Compound; Case; Theory; Remark; Cl-Si bond length within the adsorbate [Å]; Si-H bond length within the adsorbate [Å]
SiHCl3 adsorbed on a silicon-terminated NbSi2(10-12) slab precovered with 5.2 iodine atoms per nm²; surface cell area 1.53 nm²; rev-vdW-DF2; the surface itself rearranges; 2.05; 1.48